DFT results

Q: What does HSE give for neutral interstitial Ge in ordered Ge0.8Si0.2 (Imm2, No. 44) (simulation box of 30 atoms) (remark: doubtful: the step to a band edge, which was taken from another method's bands, may not hold here)?
A: The calculated gap between the highest occupied and lowest unoccupied levels is 0.081 eV.

Q: What does GGA-PBEsol give for a neutral O interstitial in ScAl3C3 (P6_3/mmc, No. 194) (simulation box of 42 atoms)?
A: The calculated gap between the highest occupied and lowest unoccupied levels is 0.000 eV.

Task: estimate the r²SCAN result for a neutral Cu interstitial in Al3NP2 (C222, No. 21) (simulation box of 24 atoms).
Answer: calculated gap between the highest occupied and lowest unoccupied levels 0.000 eV

Task: estimate the vdW-DF2 result for the neutral Ni vacancy (site 2 of 2) in MgNiO2 (C2/m, No. 12) (simulation box of 24 atoms).
Answer: calculated gap between the highest occupied and lowest unoccupied levels 0.000 eV

Task: estimate the GGA-PBEsol result for a B dopant on a C site (site 1 of 3) in 6H-silicon carbide (P6_3mc, No. 186) (B doping level: 16.7%).
Answer: calculated gap between the highest occupied and lowest unoccupied levels 0.000 eV

Task: estimate the GFN1-xTB (tight binding) result for a P dopant on a Si site (site 4 of 6) in ordered Ge0.25Si0.75 (Cm, No. 8) (P doping level: 8.33%).
Answer: calculated gap between the highest occupied and lowest unoccupied levels 0.000 eV

Task: estimate the DFT-LDA result for a neutral Cd-on-Zn antisite defect (site 1 of 2) in MgCd3Zn2O6 (P3m1, No. 156) (simulation box of 36 atoms).
Answer: calculated gap between the highest occupied and lowest unoccupied levels 0.021 eV

Q: What does GGA-PBE give for the neutral P vacancy in SrIn2P2 (P6_3/mmc, No. 194) (simulation box of 30 atoms)?
A: The calculated gap between the highest occupied and lowest unoccupied levels is 0.000 eV.

Task: estimate the GGA-PBEsol result for Al substituting for Si (site 4 of 7) in GeSi7 (Cm) (3.57% Al).
Answer: calculated gap between the highest occupied and lowest unoccupied levels 0.000 eV

Task: estimate the rev-vdW-DF2 result for an Al dopant on a Sn site in MoSnSi (P3_212, No. 153) (sublattice concentration 1/9).
Answer: calculated gap between the highest occupied and lowest unoccupied levels 0.000 eV

Task: estimate the HSE result for InGaAsSb (Pmm2, No. 25) (remark: doubtful: the step to a band edge, which was taken from another method's bands, may not hold here).
Answer: calculated gap between the highest occupied and lowest unoccupied levels 0.000 eV

Task: estimate the GGA-PBEsol result for the neutral P vacancy (site 2 of 3) in In3P2Sb (P2, No. 3) (simulation box of 24 atoms).
Answer: calculated gap between the highest occupied and lowest unoccupied levels 0.000 eV

Q: What does WC give for a Cu dopant on a Pd site in ZrTiPd2Sn2 (P-4m2, No. 115) (Cu doping level: 25%)?
A: The calculated gap between the highest occupied and lowest unoccupied levels is 0.000 eV.

Q: What does PW91 give for the neutral Mo vacancy in 2H-molybdenum disulfide (P6_3/mmc, No. 194) (+2% biaxial strain in the (0001) plane, 24-atom supercell) (remark: doubtful: the moment doesn't fit the electron count, so bands are partly filled on this k-mesh)?
A: The calculated gap between the highest occupied and lowest unoccupied levels is 0.000 eV.

Task: estimate the GGA-PBEsol result for neutral interstitial P in TaNb5AsP5 (Cm, No. 8) (simulation box of 36 atoms).
Answer: calculated gap between the highest occupied and lowest unoccupied levels 0.000 eV

Q: What does GGA-PBE give for a neutral Li interstitial in NiAs2 (nickel diarsenide) (P-1, No. 2) (simulation box of 30 atoms)?
A: The calculated gap between the highest occupied and lowest unoccupied levels is 0.000 eV.

Task: estimate the PBE0@PBE result for the neutral O vacancy (site 3 of 6) in Hf2ZrMoO8 (Amm2, No. 38) (simulation box of 24 atoms).
Answer: calculated gap between the highest occupied and lowest unoccupied levels 2.850 eV, total spin magnetic moment of the cell 4 Bohr magnetons and maximum atom-resolved spin moment 1.631 Bohr magnetons

Task: estimate the r2SCAN+D3(BJ) result for trigonal tellurium (P3_121, No. 152).
Answer: calculated gap between the highest occupied and lowest unoccupied levels 0.129 eV

Task: estimate the GGA-PBEsol result for a neutral In-on-As antisite defect in In3P2As (Pmm2, No. 25) (simulation box of 24 atoms) (remark: doubtful: the moment doesn't fit the electron count, so bands are partly filled on this k-mesh).
Answer: calculated gap between the highest occupied and lowest unoccupied levels 0.000 eV

Task: estimate the PBE0 result for a Sb dopant on a Se site (next to 1 Hg and 3 Mg) in ordered Mg0.5Hg0.5Se (P3m1, No. 156) (Sb doping level: 5.56%).
Answer: calculated gap between the highest occupied and lowest unoccupied levels 1.239 eV, total spin magnetic moment of the cell 1 Bohr magnetons and maximum atom-resolved spin moment 0.277 Bohr magnetons

Q: What does optB86b-vdW give for PtS2 (platinum disulfide) (P-3m1, No. 164)?
A: The calculated gap between the highest occupied and lowest unoccupied levels is 0.022 eV.

Q: What does GGA-PBE give for InGa2Sb3 (Cm, No. 8)?
A: The calculated gap between the highest occupied and lowest unoccupied levels is 0.028 eV.

Q: What does DFT-LDA give for a Hg dopant on an In site (next to 1 As and 3 P) in InGaPAs (P3m1, No. 156) (Hg doping level: 12.5%)?
A: The calculated gap between the highest occupied and lowest unoccupied levels is 0.000 eV.

Task: estimate the GGA-PBE result for In substituting for Pb (site 2 of 2) in Pb2ZrTiO6 (P4mm) (1 in 8).
Answer: calculated gap between the highest occupied and lowest unoccupied levels 0.222 eV